{"compound": "InGaP2", "space_group": "P3m1", "method": "r²SCAN", "remark": "doubtful: it includes the strain energy of another functional's geometry", "ΔEf [eV/atom]": -0.40}
{"compound": "Fe4CdB4Pb", "space_group": "Cmmm", "system": "P = 16 GPa", "method": "GGA-PBEsol", "magnetic moment [μB/atom]": 0.38}
{"compound": "W3C", "space_group": "Pnma", "system": "(010) plane strained biaxially by -2.4%", "method": "WC", "electronic DOS in a window of about ±0.4 eV centered on the Fermi energy [states/eV per atom]": 0.473}
{"compound": "PbBaF2Cl2", "space_group": "R-3m", "method": "GGA-PBE", "mean atomic volume [Å3/atom]": 26.9}
{"compound": "Al4WTi", "space_group": "Amm2", "system": "uniaxial [001] strain of +1%", "method": "MACE-MPA-0 (machine-learned potential)", "mean atomic volume [Å3/atom]": 15.3}
{"compound": "SnRbCsBr6", "space_group": "F-43m", "method": "PBE+D3(BJ)", "wavenumber of the lowest-lying optical phonon at the Brillouin zone centre (negative if imaginary) [cm-1]": 19.14}
{"compound": "NiCo3Si4", "space_group": "R3", "system": "(0001) plane strained biaxially by +3%, remaining dimensions unchanged", "method": "GFN1-xTB (tight binding)", "E_strain [meV per atom]": 22.55, "mean in-plane stress σ∥ (positive = tensile) [GPa]": 9.017}
{"compound": "NbTa2C3", "space_group": "I4/mmm", "method": "GGA-PBEsol", "wavenumber of the lowest-lying optical phonon at the Brillouin zone centre (negative if imaginary) [cm-1]": 135.9}
{"compound": "Cd2KRbF6", "space_group": "Fm-3m", "method": "GGA-PBE", "remark": "without LO-TO splitting", "top zone-centre optical mode [cm-1]": 474}
{"compound": "TiV2NbO8", "space_group": "Immm", "system": "+0.75% shear strain between [100] and [001]", "method": "SevenNet-0 (machine-learned potential)", "E_strain [meV per atom]": 0.130, "stress in shear [GPa]": 0.504}
{"compound": "Bi3Eu", "space_group": "P4/mmm", "system": "(001) plane strained biaxially by -0.75%", "method": "WC", "magnetic moment [μB/atom]": 0.00}
{"compound": "Ni8PtFe3", "space_group": "Pmmm", "system": "(100) plane strained biaxially by +1.5%", "method": "PET-OMat-S (machine-learned potential)", "mean atomic volume [Å3/atom]": 11.6}